Calculated properties

| compound | system | method | remark | energy of the initial state relative to the neutral passivated site alone and H2S in the gas [eV] | energy of the transition state relative to the neutral passivated site alone and H2S in the gas [eV] | energy of the final state relative to the neutral passivated site alone and H2S in the gas [eV] |
|---|---|---|---|---|---|---|
| O₂Si-back-bonded Si dangling bond near the SiO2/Si(001) interface of model 2 | 0.9 Å into the amorphous SiO2 from interface 1, total charge 0, reaction: Si-H + H2S → Si-SH + H2 | r²SCAN | one path at one site in one model; not checked against measurements | -0.03 | 1.64 | 0.34 |